Crystal & Space group & System & Functional & Remark & Result \\
\hline
amorphous indium zinc oxide with an atomic In:Zn ratio of 2:1 & - & O atom (bonded to 2 In and 2 Zn; 3.12 Å from the defect) at an O vacancy holding one H (charge -1; as H on metal; the missing O was bonded to 3 In; nearest metals In at 1.8 Å, In at 2.0 Å, In at 3.0 Å, In at 3.5 Å and Zn at 3.5 Å) & LAK on r²SCAN geometries & such values missed their lab check; a learned potential made the glass; it may ionize in a larger cell; metals trap two of the electrons, and in HSE06 such forms are almost never as stable as charge +1; includes a lasting rearrangement of the glass & NQCC C_Q for ¹⁷O 1.98 MHz \\
bare m-HfO$_2$(001) surface & - & surface Hf atom (bonded to 5 O, and to F of the adsorbate; 0.9 Å below the adsorbate-free surface's top heavy atom) beside intact adsorbed CHF3, θ = 0.95 nm⁻² & r²SCAN on r²SCAN+rVV10 geometries & the surface is metastable, as it has a lower form; a bond of the surface opens & Bader charge on Hf in the ground state 2.59 e; net Bader charge of the core-ionized hafnium atom, core-hole charge included 2.73 e \\
initially bare GaN(10-10), after replacing 2 N by 3 O at 3.0 places per nm² & - & surface unit cell of 0.99 nm² & rev-vdW-DF2//r²SCAN+rVV10 & - & vacuum-level shift ΔE$_{vac}$ from the unmodified surface, with the slab-interior potential as reference 1.37 eV \\
pristine copper (111) surface & - & one impact of a neutral 25 eV Kr atom, incidence ⊥ surface, two top-layer Cu atoms 0.71 and 1.90 Å off the incident axis, slab T = 0 K, depth from the top host atom (+ below, − above) & r²SCAN molecular dynamics & one trajectory, not a mean & instantaneous separation r between the projectile and its nearest neighbour at 1.3 fs 4.12 Å; instantaneous separation r between the projectile and its nearest neighbour at 9.8 fs 3.48 Å; instantaneous separation r between the projectile and its nearest neighbour at 18.4 fs 2.85 Å; instantaneous separation r between the projectile and its nearest neighbour at 27.1 fs 2.23 Å; instantaneous separation r between the projectile and its nearest neighbour at 36.3 fs 1.69 Å; instantaneous separation r between the projectile and its nearest neighbour at 40.8 fs 1.61 Å \\
TiI4 adsorbed on Al-terminated Al3Ti(110) precovered with 17.1 H per nm² & - & 1.4 nm² cell & optB88-vdW//rev-vdW-DF2 & the same calculation in rev-vdW-DF2 missed its lab check on clean surfaces; the surface itself rearranges; the layer rearranges into a higher form than its reference, and a lower one may exist; an adsorbed state may be short-lived; it may split as it lands; the search may have missed a lower arrangement of the layer & adsorption energy (negative values indicate binding) -1.61 eV; adsorption energy penalty vs. the clean surface (positive = weaker binding) 0.80 eV \\
OH-terminated α-cristobalite SiO$_2$(101), 4.9 single SiOH/nm² & - & reaction O-H* + ReF6 → O-ReF5* + HF (first ligand exchange), surface cell area 1.63 nm² & HSE06-D3(BJ)//r²SCAN+rVV10 with a ωB97M-V cluster correction & not checked against measurements & adsorption energy before reaction (negative if bound) -0.35 eV; reaction energy with both reactants and products at infinite separation -0.47 eV; reaction energy excluding product desorption (separated reactants to adsorbed products) -0.32 eV; ΔE$_{des}$ of the gaseous product -0.15 eV \\
titanium aluminum nitride TiAlN$_2$ & I4$_1$/amd, no. 141 & interstitial gallium atom, alloy with an ordered atomic arrangement & r²SCAN & - & partial charge on gallium from Bader analysis 0.55 e; Ga site moment, m(Ga) 0 μ_B; relaxation volume ΔV$_{rel}$ 23.6 Å^3; d$_{min}$(Ga-N) 1.87 Å; d$_{min}$(Ga-Al) 2.09 Å; d$_{min}$(Ga-Ti) 2.42 Å \\
In at the coincidence interface of Ru(0001) with O-terminated α-quartz SiO2(0001) & - & substituting on the most open Ru site, one solute atom per 0.82 nm², matched at 13:4 surface cells, rotated by 13.9°, SiO2 strained by -0.9% and -0.9% & r²SCAN & not checked against measurements; an idealized interface, with no sites tried inside the SiO2 & solute binding energy relative to a substitutional site in bulk Ru, negative if bound -1.82 eV \\
the reaction 5 Ti(C6H6)2(g) + 2 Si2Cl6(g) + 6 H2(g) → Ti5Si4(s) + 10 C6H6(g) + 12 HCl(g) & - & - & RPBE//rev-vdW-DF2 & this method missed its lab check, putting depositions too far uphill & reaction energy without zero-point or thermal corrections -1.14 eV; ΔG$_{rxn}$ (200 °C, each gas at 1 bar) -7.22 eV; ΔG$_{rxn}$ (300 °C, each gas at 1 bar) -8.49 eV; ΔG$_{rxn}$ (400 °C, each gas at 1 bar) -9.74 eV \\
Pca2_1 Hf$_{0.5}$Zr$_{0.5}$O$_2$ (111) slab in vacuum (6 cation layers) & - & polar axis c, Hf and Zr in alternate planes, with 1 × (OH⁻ added on the positive face and H⁺ added on the negative face), doped with 1 Ge for Hf per 45 Å² cell, dopants in the outermost cation layer at the polarization's negative face & r²SCAN+rVV10 & this method missed its lab check; includes a lasting rearrangement of the host & energy change on moving Ge from the film's middle to the site, negative if favorable -0.648 eV per Ge \\
Al$_2$O$_3$ (amorphous) on MoS$_2$ (monolayer) & - & Al atom (bonded to 3 O at 1.71 to 1.86 Å and 1 S at 2.23 Å; bonded to the added S; 2.1 Å into the amorphous Al2O3 from the interface) at S on O's site (charge 0; 1.0 Å into the amorphous Al2O3 from the interface) in a stack & HSE06 ΔSCF on HSE06+D3(BJ) geometries & atoms' shifts narrowly missed their lab check; one small model of the interface; the frozen core made Al's shifts 12% off in test molecules & core-level shift (CLS) of Al 2p from its mean binding energy inside the pristine (defect-free) amorphous Al$_2$O$_3$ -0.92 eV \\
O vacancy near the interface in HfO$_2$/SiO$_2$/Si(110) & - & 1.5 Å into the amorphous HfO2 from interface 2, the first interface of SiO2 with HfO2, total charge +1, reaction: H in the O vacancy → the vacancy + H on a nearby anion & HISS & one path at one site in one model; not checked against measurements & forward energy barrier 2.59 eV; reverse barrier 0.46 eV; reaction energy, ΔE 2.12 eV \\